Simulation summary

formula & space group & system & functional & result \\
\hline
TaTiPtSe6 & #8 & 1 GPa & r²SCAN+rVV10 & DOS near E_F (about ±0.2 eV) 0.511 states/eV per atom \\
Hf5Pb & #65 & - & r²SCAN & DOS near E_F (about ±0.2 eV) 0.763 states/eV per atom \\
Cd3SnSSe3 & #8 & - & PBEsol & DOS near E_F (about ±0.2 eV) 0.104 states/eV per atom \\
VCr2InB4 & #47 & - & PBEsol & DOS near E_F (about ±0.2 eV) 0.516 states/eV per atom \\
Zr2MnZn & P4/mmm & at 5 GPa & LDA & DOS near E_F (about ±0.2 eV) 0.719 states/eV per atom; Fermi-surface average of v_F 3.759 10⁵ m/s \\
BaPbAu2As2 & #164 & +0.8% (11-20) biaxial strain & HSE06 & DOS near E_F (about ±0.2 eV) 0.105 states/eV per atom \\
Ca3YPt4 & #139 & +1.5% strain along [001], no Poisson relaxation & r²SCAN & DOS near E_F (about ±0.2 eV) 0.301 states/eV per atom; strain energy E_s 2.017 meV atom⁻¹; longitudinal stress in uniaxial tension (+) or compression (−) 1.977 GPa \\
ZrRuMnAl & F-43m & +0.8% uniaxial strain along [001] & LDA & DOS near E_F (about ±0.2 eV) 1.089 states/eV per atom; Fermi-surface average of v_F 1.866 10⁵ m/s; spin polarization near the Fermi level -83.20 %; largest local spin magnetic moment μ_spin 1.707 μB; strain energy E_s 0.535 meV atom⁻¹; longitudinal stress in uniaxial tension (+) or compression (−) 1.514 GPa \\